1. Hf2ZrSnS7Te (Pm, monoclinic), superlattice with 2/2 periodicity: r2SCAN+D3(BJ) average nearest-neighbor distance around Zr (CN = 6) 2.593 Å, average nearest-neighbor distance around Sn (CN = 6) 2.612 Å